Simulation summary

Q: What does HSE give for GaSb2Se (space group C2/m, monoclinic) (starting from the P-1 structure)?
A: The theoretical electronic band gap is 0.00 eV.

Q: What does MACE-MPA-0 (machine-learned potential) give for B5NPAs3 (space group Imm2, orthorhombic)?
A: The elastic Debye temperature θD is 571.2 K.

Task: estimate the SevenNet-0 (machine-learned potential) result for strontium orthogermanate (space group I4/mmm, tetragonal).
Answer: bulk modulus 111 GPa

Task: estimate the r²SCAN result for FeCuSbAsSe6 (space group R3).
Answer: electronic density of states near the Fermi level (within about 0.2 eV) 0.440 states/eV per atom, spin polarisation in the vicinity of the Fermi level 0.19 % and maximum atom-resolved spin moment 1.686 μB

Task: estimate the r²SCAN result for aluminum tetraoxycarbide (space group Cmc2_1, orthorhombic).
Answer: median optical transition energy 9.777 eV

Task: estimate the DFT-LDA result for V2Hf2S5Se3 (space group Pm, monoclinic) (remark: doubtful: it includes the strain energy of another functional's geometry).
Answer: formation energy -1.23 eV atom⁻¹

Q: What does DFT-LDA give for InPS3Se (space group P1, triclinic)?
A: The electron band mass is 0.33 mₑ.

Task: estimate the GGA-PBEsol result for Cu3TeS3F (space group R3m).
Answer: hole effective mass (harmonic mean over directions) 0.636 mₑ

Task: estimate the MACE-MPA-0+D3(BJ) (machine-learned potential) result for a two-dimensional crystal of cadmium(II) bromide.
Answer: minimum optical phonon frequency ω_min at the Γ point (imaginary modes negative) 63.60 cm-1

Task: estimate the r²SCAN result for MnFe8Pt2Pd (space group Amm2, orthorhombic) (remark: not the ground state).
Answer: longest Fe–neighbour distance in the first coordination sphere 2.725 Å

Task: estimate the r2SCAN+D3(BJ) result for C4H5IN2O (space group P-1) (at 2 GPa).
Answer: hole effective mass (harmonic mean over directions) 2.430 mₑ

Task: estimate the GGA-PBEsol result for Na2FeH4 (space group Fmmm, orthorhombic) (120° magnetic spiral).
Answer: average volume per atom 9.1 A^3/atom

Q: What does SevenNet-0 (machine-learned potential) give for ScNi2Ga7 (space group I4/mmm, tetragonal) (remark: without LO-TO splitting)?
A: The highest optical phonon frequency at Γ is 234 cm-1.

Q: What does GGA-PBEsol give for Hf2V3Rh (space group R-3m) (+1% biaxial strain in the (0001) plane)?
A: The theoretical electronic band gap is 0.00 eV.

Q: What does GGA-PBEsol give for MnAg2Ga (space group P4/mmm) (on the lattice of MnCu2Ga)?
A: The theoretical electronic band gap is 0.00 eV.

Q: What does r²SCAN give for CsCl-type CoSi (space group Pm-3m) (+1.6% uniaxial strain along [001], other dimensions held)?
A: The mean magnitude of the group velocity on the Fermi surface is 2.712 10⁵ m/s, the spin polarisation in the vicinity of the Fermi level is -61.55 %, the maximum atom-resolved spin moment is 0.951 μB, the strain energy per atom is 2.745 meV per atom and the stress along the uniaxial loading direction (positive for tension) is 5.369 GPa.

Q: What does HSE give for Li3CuF6 (space group R3, rhombohedral) (in the Li3AgF6 lattice) (remark: doubtful: the cells may be in different spin or electronic states, so their differences needn't come from the stated change)?
A: The total magnetic moment per atom is 0.20 μ_B/atom.

Q: What does r²SCAN give for Ag2PbS3 (space group Cc, monoclinic)?
A: The formation energy is -0.17 eV atom⁻¹.

Task: estimate the PBEsol+SOC result for Ba2FePtO6 (space group Fm-3m).
Answer: total magnetic moment per atom 0.53 μ_B/atom

Q: What does GGA-PBEsol give for MgMn3Te4 (space group P-43m) (remark: not the ground state; doubtful: the gap is so narrow that the bands may be inverted)?
A: The electron band mass is 3.09 mₑ.

Task: estimate the r²SCAN result for ordered PtTe0.75Se1.25 (space group Pm, monoclinic).
Answer: electronic density of states near the Fermi level (within about 0.4 eV) 0.347 states/eV per atom

Task: estimate the HSE result for TaVPt8 (space group Cmmm, orthorhombic) (in the ZrTaPt8 lattice) (remark: doubtful: the average over energy may be far from the value at the Fermi level itself, and can even change the other way).
Answer: electronic density of states near the Fermi level (within about 0.2 eV) 0.713 states/eV per atom

Task: estimate the PET-OMat-S (machine-learned potential) result for Ti2MnRh2CoAl2 (space group P-4m2).
Answer: bulk modulus 180 GPa

Task: estimate the MACE-MPA-0 (machine-learned potential) result for MgCo2Sn (space group P4/mmm, tetragonal).
Answer: average volume per atom 14.2 A^3/atom

Q: What does HISS+SOC give for AgAu2Pb (space group Cmc21) (on the lattice of AgAu2Sn)?
A: The theoretical electronic band gap is 0.00 eV.

Q: What does r²SCAN give for Sr2MgAsPO8 (space group R3m, rhombohedral)?
A: The formation energy is -2.64 eV atom⁻¹.

Q: What does GGA-PBEsol give for wurtz-stannite copper zinc silicon sulfide (ε_[010] = +4.5%, uniaxial)?
A: The hole effective mass (harmonic mean over directions) is 0.726 mₑ, the strain energy per atom is 10.43 meV per atom and the stress along the uniaxial loading direction (positive for tension) is 4.306 GPa.

Task: estimate the BLYP result for LiHfIrSn (space group F-43m, cubic).
Answer: formation energy -0.68 eV atom⁻¹

Q: What does GGA-PBEsol give for GeS2 (space group I-42d) (+1% biaxial strain in the (100) plane) (remark: doubtful)?
A: The hole effective mass (harmonic mean over directions) is 0.578 mₑ.

Task: estimate the r²SCAN result for LaCdPS (space group R-3m) (on the lattice of LaZnPS).
Answer: G_VRH 31.59 GPa, polycrystalline Young's modulus (Hill) 84.38 GPa, c11 132.8 GPa, c12 78.50 GPa and c13 61.52 GPa

Q: What does rVV10 give for C6H6N2O4Se (space group Cc, monoclinic)?
A: The electron band mass is 4.46 mₑ.

Q: What does vdW-DF-C09 give for NbIr2Al (space group Fm-3m, cubic)?
A: The electronic density of states near the Fermi level (within about 0.2 eV) is 1.436 states/eV per atom and the mean magnitude of the group velocity on the Fermi surface is 2.307 10⁵ m/s.